Simulation summary

MnCoZn (I4mm) was studied in r2SCAN, where its formation energy per atom equals -0.1 eV atom⁻¹.
Within r2SCAN, TiCu9 (C2/m) is found to have a formation energy per atom of 0.0 eV atom⁻¹.
Within r2SCAN, tetragonal Ni₆SnSe₂ (I4mm) is found to have a formation energy per atom of -0.2 eV atom⁻¹.
Within r2SCAN+U, monoclinic CuTeF₆ (Cc) is found to have a formation energy per atom of -2.0 eV atom⁻¹.
Sc5Si2As (I4/mcm) was studied in r2SCAN, where its formation energy per atom equals -0.9 eV atom⁻¹.
trigonal Y₂CI₂ (P3̄m1) was studied in r2SCAN+rVV10, where its formation energy per atom equals -1.2 eV atom⁻¹.
triclinic C₂₀H₁₅ClN₂O (P1̄) was studied in r2SCAN+rVV10, where its formation energy per atom equals -0.1 eV atom⁻¹.
In4Ga4Sn (I4/mmm) was studied in r2SCAN, where its formation energy per atom equals 0.1 eV atom⁻¹.
Within r2SCAN+rVV10, La2CoInBi (P4/mmm) is found to have a formation energy per atom of -0.6 eV atom⁻¹.
Within r2SCAN, monoclinic Cu₃Zn₇ (C2/m) is found to have a formation energy per atom of -0.1 eV atom⁻¹.
Within r2SCAN+rVV10, K2HI (Pnma) is found to have a formation energy per atom of -1.0 eV atom⁻¹.
C8H8OS (P21/c) was studied in r2SCAN+rVV10, where its formation energy per atom equals -0.1 eV atom⁻¹.